With r2SCAN with semicore states, we obtain for an O atom (bonded to 2 Ga and 1 Zn at 1.83 to 1.95 Å) (the 2nd highest in coupling of 4 such) in amorphous Ga-Zn oxide (Ga:Zn = 2:1) (defect-free, quenched sample 6) (remark: such values missed their lab check; a learned potential made the glass) a ¹⁷O quadrupolar coupling constant C_Q of 5.44 MHz.

With CCSD(T)//ωB97X-D3(BJ), we obtain for the gas-phase proton-transfer ligand exchange between WO2Cl2 and CH3C(O)OH forming WO2(CH3C(O)O)Cl + HCl (remark: the same calculation in ωB97M-V missed its lab check on activation energies; a lower saddle may exist; its basis overbinds saddles with such heavy atoms, so the barrier is probably too low) a ΔH‡(298 K) relative to separated reactants on the singlet surface of 19.5 kJ mol⁻¹.

With DFT-HSE06, we obtain for a vacancy on the Ge site near the interface of HfO2/SiO2 on Si0.75Ge0.25(001) pseudomorphic to Si (3.1 Å into the Si0.75Ge0.25 from interface 4, the lower (001) face of Si0.75Ge0.25 against SiO2, site bonded to 2 Ge + 2 Si) (remark: one site in one model) a spin-only total magnetic moment of the supercell, charge state -2 of 0.00 μ_B and a shortest distance between neighbouring atoms across the vacancy, Si-Ge, charge state -2 of 2.65 Å.

With rev-vdW-DF2, we obtain for loss of the CH3C(O)CHC(CH2)O ligand from Ir(CH3C(O)CHC(CH2)O)* to the Ir(100) surface, leaving Ir* (remark: the barrier may be too low, as DFT didn't follow the whole path) an iridium-oxygen distance in the activated complex (bond being broken) of 3.24 Å, an imaginary frequency of the transition state (magnitude, rigid slab) of 48 cm-1, a net QTAIM charge on the adsorbate in the transition state of -0.72 e and a ΔZPE‡ (forward) of -0.02 eV.

Calculations on a Ga atom (bonded to 4 O; 3.28 Å from the defect) at an O vacancy holding one H (charge -1; as H on metal; the missing O was bonded to 3 Ga; nearest metals Ga at 1.5 Å, Ga at 1.8 Å, Ga at 2.2 Å, Ga at 3.3 Å and Ga at 3.4 Å) in Ga2O3 in the amorphous phase with LAK on r2SCAN geometries (remark: such values missed their lab check; a learned potential made the glass; metals trap two of the electrons) yield a NQCC C_Q for Ga-71 of -25.1 MHz.

Calculations on an O atom (neighbours Zn at 1.96 Å (which has 4 O), In at 2.13 Å (5 O), In at 2.17 Å (6 O), In at 2.22 Å (5 O)) in In-Ga-Zn oxide (amorphous, 5:1:6 metal atomic ratio) (quenched sample no. 7, free of defects, convolved with a 1 eV broadening function, energies calibrated on the observed peak of ZnO) with r2SCAN with a full core hole (remark: not checked against measurements; a learned potential made the glass) yield an O K-edge XAS peak cross-section (1st of 4 peaks) of 1.28 Mb, a σ_abs at O K-edge peak 2 of 4 of 0.61 Mb, an O K-edge XAS peak height (absolute cross section, 3rd of 4 peaks) of 0.57 Mb and a cross section at the 4th of 4 maxima in the O K-edge XANES of 0.42 Mb.

Calculations on the aqueous cleavage of the Si-O bond of Si(OH)3-OAs(OH)2 (a cluster model of arsenic-doped oxide) by HF2⁻ with NH4⁺ (reactants plus 3 explicit H2O, preformed etchant complex conc. 1 M, associative mechanism) with r2SCAN-D4/SMD//B3LYP-D4 (remark: this method missed its lab check; in ωB97M-V/SMD it lies below a neighboring minimum, so is no barrier from that side) yield a ΔG(TS3, Si–O cleavage) vs. separated reactants at 25 °C of 23.3 kJ mol⁻¹.

Calculations on a Si atom (bonded to 4 O at 1.57 to 1.64 Å; bonded to the added O; 0.3 Å into the amorphous SiO2 from the interface) at interstitial O (charge -2; 1.1 Å into the amorphous HfO2 from the interface) in a stack of a-HfO2-coated a-SiO2 with r2SCAN ΔSCF on HSE06 geometries (remark: atoms' shifts narrowly missed their lab check; one small model of the interface; the frozen core made Si's shifts 12% too large in test molecules) yield a Si 2p BE shift (reference: mean peak position inside the amorphous SiO2, defect absent) of -1.91 eV.

Calculations on the band of the N-H stretch of NH bonded to Mo and N (mixed with the symmetric N-H stretch of weakly hydrogen-bonded NH2 bonded to N; one mode per cell) at the reacting site after the step O-MoCl4* + N2H4 → O-MoCl3(NHNH2)* + HCl (earlier: MoCl5 binds at O-H and loses Cl as HCl) on Q³ α-cristobalite SiO2(101) surface (4.9 SiOH nm⁻²) (cell area 1.6 nm²) with r2SCAN+rVV10 (remark: such values missed their lab check in r2SCAN+rVV10; the product may have lower forms) yield a harmonic wavenumber of 3431 cm-1 and a harmonic frequency with H replaced by D of 2509 cm-1.

With transition-state theory on r2SCAN+rVV10, we obtain for the ligand transfer F* + SiCl4 → Cl* + SiFCl3, which hands Cl to a top Zr atom (originally bonded to 6 F; already with 1 Cl in place of as many F) on β-ZrF4(100) surface (1.54 nm² surface cell) (remark: this method missed its lab check on barriers) a log10(rate/s⁻¹) per free site, from the gas at 1 Torr and 150 °C of -4.3, a log10(rate/s⁻¹) per free site, from the gas at 1 Torr and 250 °C of -3.5, a log10(rate/s⁻¹) per free site, from the gas at 1 Torr and 350 °C of -2.8, a log10 of the rate coefficient in s⁻¹ for crossing the activation barrier from the adsorbed state, 150 °C of 1.2, a log10 of the rate coefficient in s⁻¹ for crossing the activation barrier from the adsorbed state, 250 °C of 3.2 and a log10 of the rate coefficient in s⁻¹ for crossing the activation barrier from the adsorbed state, 350 °C of 4.5.

Calculations on the reaction PH2* → PH* + H* (decomposition of an adsorbed fragment; the group's H moves to a surface C atom that is two bonds from its site) at two neighbouring top atoms (C-PH2 and bare C) on diamond(111) surface, elsewhere covered by H (0.88 nm² supercell) with transition-state theory on HSE06-D3(BJ)//r2SCAN+rVV10 (remark: r2SCAN+rVV10 missed its lab check on barriers) yield a log10 of the barrier-crossing rate constant (k in s⁻¹) at 700 °C of 11.3, a log10 of the barrier-crossing rate constant (k in s⁻¹) at 900 °C of 11.6 and a log10 of the barrier-crossing rate constant (k in s⁻¹) at 1100 °C of 11.8.

With DD-r2SCAN + one-dimensional multiphonon theory with HSE06 coupling, we obtain for tellurium substituting for oxygen in bixbyite indium oxide (Ia-3, cubic) (total magnetic moment 0 μB for q = +4 and 1 μB for q = +3) (remark: it has rearranged away from the named sites; one charge is never the lowest (negative U); from an extrapolated curve; near or past the s-wave limit, so it only shows fast capture; such values missed their lab check badly, and real capture can be far faster) a direct multiphonon electron capture cross-section at 300 K, charge state +4 of 6.4e-13 cm².

With r2SCAN with HSE06 band edges, we obtain for cadmium substituting for hafnium in ordered Hf0.5Zr0.5O2 (Cmmm, orthorhombic) (remark: a further charge may be stable) a most positive stable charge state of 0.00 e and a q_min (lowest stable charge state) of -2 e.

With LAK on r2SCAN geometries, we obtain for an O atom (bonded to 3 In and 1 Zn; 3.06 Å from the defect) at interstitial H (charge +1; as a hydroxyl; nearest metals Zn at 2.4 Å, Zn at 2.5 Å, Zn at 2.6 Å, Zn at 2.7 Å and In at 2.7 Å) in amorphous In-Zn oxide (In:Zn = 1:2) (remark: such values missed their lab check; a learned potential made the glass) a ¹⁷O quadrupolar coupling constant C_Q of -1.26 MHz.

Calculations on the ligand transfer F* + B(CH3)3 → CH3* + BF(CH3)2, which hands CH3 to a top Al atom (originally bonded to 2 O and 2 F) on fluorinated alpha-Al2O3(0001), 10.2 F/nm² (1.37 nm² surface cell) with transition-state theory on r2SCAN+rVV10 (remark: this method missed its lab check on barriers; the products lie above the transition state; the starting site has a lower form) yield a log10(rate/s⁻¹) per free site, from the gas at 1 Torr and 150 °C of -0.5, a log10(rate/s⁻¹) per free site, from the gas at 1 Torr and 250 °C of -0.4, a log10(rate/s⁻¹) per free site, from the gas at 1 Torr and 350 °C of -0.3, a log10 of the rate coefficient in s⁻¹ for crossing the activation barrier from the adsorbed state, 150 °C of 7.3, a log10 of the rate coefficient in s⁻¹ for crossing the activation barrier from the adsorbed state, 250 °C of 8.1 and a log10 of the rate coefficient in s⁻¹ for crossing the activation barrier from the adsorbed state, 350 °C of 8.7.

Calculations on diffusion of the pair of substitutional Co and a vacancy on Al sites along the Σ3 (111)[1-10] symmetric tilt grain boundary in CsCl-type IrAl with DFT-PBEsol (remark: not checked against measurements; the defect probably lies lower away from the boundary; its electronic state is unsure) yield an excess migration barrier over bulk for the easiest direction of -2.04 eV and a migration barrier in the easiest direction minus the bulk's, plus the segregation energy of 0.06 eV.

Calculations on dissolved W in Ni2Si (Pnma) (rich limits set by the pure elements or spontaneous vacancies, ignoring other compounds) with PBEsol on r2SCAN geometries (remark: not checked against measurements; this route is in doubt) yield an activation energy for interstitial diffusion at equilibrium under Ni-rich conditions, referenced to the most stable site of 5.25 eV and an activation energy for interstitial diffusion at equilibrium under Si-rich conditions, referenced to the most stable site of 5.69 eV.

With r2SCAN+rVV10 with PBEsol's Born charges and ε∞, we obtain for a (110)-oriented BaTiO3/CaTiO3 perovskite superlattice (1 and 1 cation planes in turn, stress-free, space group Amm2, pseudocubic axes a ≤ b, single domain at 0 K and fixed strain) (remark: this method missed its lab check; functionals give different forms of the perovskite cell; the cell is polar, so this may be a frozen ferroelectric's response) an average total (electronic + ionic) dielectric constant of 37.4, a static dielectric constant perpendicular to the layers of 33.0, a total (electronic + ionic) dielectric constant along a of 46.4, a zero-frequency dielectric constant for E ∥ b of 16.7 and a c-axis static κ of 49.2.

Calculations on the etch step (*N)2(*NH)Si(OH) + H2O(g) → (*N)2Si(OH)2···*NH2 (H2O adding across the Si-N back bond (to *NH), with a neighbouring group of the surface as the proton's relay) on a-Si3N4 surface model with 4.3 NH2 sites and 4.3 NH sites per nm² (at the reacting Si, whose initial neighbours O, N, N and N sit at 1.64, 1.71, 1.79 and 1.86 Å, lateral cell area 1.16 nm²) with r2SCAN+rVV10 (remark: one patch of a glass that a learned potential made; one site of one small amorphous model; the surface is metastable, as it has a lower form) yield an E_HOMO (slab, before reaction, vs. vacuum) of -4.70 eV and an energy of the lowest unoccupied state of the initial slab, referenced to vacuum of -0.88 eV.

Calculations on H* on Ru(10-15) with 5.9 pre-adsorbed Si* per nm² (surface cell area 1.35 nm²) with rev-vdW-DF2 yield a minimum adsorbate–surface H–Ru distance of 1.84 Å.

Calculations on scandium trialuminide (Pm-3m, cubic) (L12 phase, under P = 4 GPa, tensile loading along [100], remaining stress components relaxed, stress and strain referred to the hydrostatically compressed state) with DFT-r2SCAN (remark: not checked against measurements; approximate; only a few wavevectors were tested) yield a true stress at the onset of the first instability (soft phonon mode) of 18.5 GPa and a tensile engineering strain at first instability of 14.5 %.

Calculations on a Hf atom (bonded to 5 O at 1.97 to 2.28 Å; 2.8 Å from the defect's centre; 0.8 Å into the amorphous SiO2 from the SiO2/HfO2 interface nearest the channel's upper face) at an O vacancy (charge 0; 0.5 Å into the amorphous SiO2 from the SiO2/HfO2 interface nearest the channel's upper face) in a stack of HfO2/SiO2 on Si(001) with DFT-HSE06 (remark: one small model of the interface) yield an IAO-derived net atomic charge q(Hf) in the ground state of 1.70 e.

Calculations on a Zn atom (neighbours O at 1.86, 1.94 and 2.02 Å; nearest metal Zn at 2.84 Å; 2.21 Å from the defect) at an O vacancy with one H 3.5 Å away (charge 0; as H on metal; the missing O was bonded to 1 In, 1 Ga and 2 Zn; the metals nearest to the vacant site are Zn at 1.6 Å, Ga at 2.1 Å, Zn at 2.2 Å, Zn at 2.2 Å and Zn at 3.6 Å) in InGaZnO4 in the amorphous phase with HSE06 on r2SCAN geometries (remark: not checked against measurements; a learned potential made the glass; the isotropic part lacks core polarization; this form is never the stable one in HSE06) yield a ⁶⁷Zn isotropic hyperfine parameter A_iso of 68.8 MHz, a principal ⁶⁷Zn HFCC (smallest in magnitude) of 62.4 MHz, a zinc-67 principal hyperfine parameter A of intermediate magnitude of 63.7 MHz and a largest-magnitude ⁶⁷Zn A-tensor principal component of 80.3 MHz.

Calculations on an N atom (bonded to 4 Ga at 1.95 to 2.00 Å; 3.1 Å from the defect's centre; 6.2 Å into the GaN from the interface at the N face (000-1) of GaN) at an N vacancy (charge 0; spin moment 1 μB; 6.2 Å into the GaN from the interface at the N face (000-1) of GaN) in a stack of coherent epitaxial film of Al0.25Ga0.75N on the (0001) surface of GaN with r2SCAN ΔSCF on HSE06 geometries (remark: atoms' shifts narrowly missed their lab check; one small model of the interface; the alloy is an ordered stand-in; the mean of any spin-split line) yield a N 1s XPS chemical shift relative to the average binding energy inside defect-free GaN of 0.00 eV.